DFT results

## β-LiAl [Fd-3m]
DFT-HSE06 results
remark: not checked against measurements
ballistic-limit conductance per cross-sectional area, current crossing the (001) plane: 0.145 ×10¹⁵ S/m²
ballistic-limit conductance per cross-sectional area, current crossing the (110) plane: 0.145 ×10¹⁵ S/m²
ballistic-limit conductance per cross-sectional area, current crossing the (111) plane: 0.142 ×10¹⁵ S/m²
ballistic conductance per area, mean over all planes: 0.145 ×10¹⁵ S/m²

## titanium segregated at the Mo(110)∥Si-terminated 3C-SiC(111) coincidence interface, one solute atom per 0.84 nm², matched at 6:5 surface cells, rotated by 19.5°, SiC strained by 2.3% and 0.2%
DFT-r2SCAN results
remark: not checked against measurements; an idealized interface, with no sites tried inside the SiC
minimum segregation energy over all sites, relative to a substitutional site in bulk Mo (negative if bound): -0.19 eV

## bare Cu(111), surface Cu atom (bonded to 9 Cu, and to Br of the adsorbate; level with the adsorbate-free surface's top heavy atom; one of 10 alike) beside reacted GeBr4 (split into Br2Ge (on Cu) and 2 × Br (on Cu)), coverage 1.14 per nm²
r2SCAN on r2SCAN+rVV10 geometries results
remark: other products may be lower
Bader atomic charge q(Cu) in the electronic ground state: 0.06 e
Bader charge of Cu with the core hole (hole charge included): 0.55 e
range (max − min) of Cu 2p3/2 shifts over like atoms in the initial-state approximation: 0.10 eV

## scandium-doped zinc blende GaN, 33.3 at.% on the cation sublattice, stress-free, one quasi-random Ga32Sc16N48 cell
DFT-PBEsol results
remark: not checked against measurements
energy relative to the wurtzite phase: 52.8 meV per formula unit